α-SnO in P4/nmm
functional: r2SCAN+rVV10
calculated direct gap E_g,dir: 2.264 eV
lab value: smallest direct gap = 2.5 eV